r²SCAN run on Mg2Ti3F15 in P2/m (remark: the magnetic order is undecided) finished: total magnetic moment per atom = 0.05 Bohr magnetons per atom
PBE+U, of the electrons alone run on rubidium palladium chromium fluoride (RbPdCrF6) in F-43m, cubic finished: refractive index n = 1.774, birefringence = 0.000
r²SCAN run on Pb5Br4F6 in I4/mmm finished: V/N = 21.5 Å3/atom
r²SCAN run on palladium platinum boride (PdPt2B2) in P63/mmc, hexagonal finished: formation energy = -0.21 eV atom⁻¹
r²SCAN run on titanium iron gallium germanide (TiFe6Ga2Ge4) in P6/mmm, hexagonal finished: formation energy = -0.17 eV atom⁻¹
r2SCAN+rVV10 run on SrCr2O4 in P21/m finished: B0 = 137 GPa
r²SCAN run on strontium manganese scandium oxide (Sr2MnScO6) in Fm-3m, cubic finished: V/N = 12.1 Å3/atom
r²SCAN run on cerium nickel silicide (CeNi4Si) in Cmmm, orthorhombic finished: ρ_calc = 8.25 g/cc, formation energy with respect to competing phases = -25 meV per atom, atomization energy per atom = 5.10 eV atom⁻¹, total DOS at the Fermi energy = 0.79 per eV per atom
r²SCAN run on lanthanum tin sulfide (La2SnS5) in Pbam, orthorhombic finished: B0 = 78 GPa
r²SCAN run on calcium rhodium palladium boride (CaRhPdB2) in F222, orthorhombic finished: total magnetic moment per atom = 0.00 Bohr magnetons per atom
r2SCANh run on ilmenite-type SnMgO3 in R-3, rhombohedral finished: V/N = 11.2 Å3/atom
r²SCAN run on EuRu4Sb12 in Im-3 finished: formation energy = -0.36 eV atom⁻¹